Formula, Symmetry, System, Theory, Remark, Result
Ca2GaGeN, P21/m, -, r2SCAN, -, atomic volume 20.2 A^3/atom
VNiAl, P4mm, -, r2SCAN, the magnetic order is undecided, maximum atomic magnetic moment μ_max 1.42 μB; magnetization 0.22 T; absolute DOS spin polarization at E_F 10 %; E(lowest non-FM order) − E(FM) 1 meV per magnetic atom
La3Mg4Sn4, Immm, without spin polarization, r2SCAN, -, atomic volume 27.7 A^3/atom
Mn3Sn(PO4)4, Pm, -, r2SCAN+U, -, maximum atomic magnetic moment μ_max 4.04 μB; magnetization 0.00 T; E(lowest non-FM order) − E(FM) -3 meV per magnetic atom
Fe4Ni3, P-1, -, r2SCAN, -, maximum atomic magnetic moment μ_max 2.93 μB; magnetization 1.97 T; absolute DOS spin polarization at E_F 60 %; E(lowest non-FM order) − E(FM) 53 meV per magnetic atom
TaVO5, Pnma, -, r2SCAN, -, average discharge voltage to a 0.05 V cutoff vs. Li metal 1.01 V; Li storage capacity down to 0.05 V 859 mAh/g; volumetric change when discharged against lithium to a 0.05 V cut-off 31 %
POClF2, Pnma, -, HSE06+D3, -, atomic volume 18.3 A^3/atom
HfMn3, P3m1, -, r2SCAN, -, maximum atomic magnetic moment μ_max 3.97 μB; magnetization 0.00 T; absolute DOS spin polarization at E_F 0.00 %; E(lowest non-FM order) − E(FM) -219 meV per magnetic atom
RbGe, P-43n, -, HSE06, -, calculated band gap E_g 1.59 eV
Pt5SnSi, P4/mmm, -, r2SCAN+rVV10, -, ρ 16.90 g cm⁻³; energy relative to the most stable decomposition products -13 meV per atom; atomization energy per atom 6.13 eV atom⁻¹; density of states at the Fermi level 0.14 per eV per atom
YVO4, I41/amd, -, the RPA on formation and cohesion (on r2SCAN's orbitals), -, RPA formation energy -3.17 eV atom⁻¹
Rb2Cu9CdV6O26, Pm, -, r2SCAN+U, -, calculated lowest direct bandgap 1.70 eV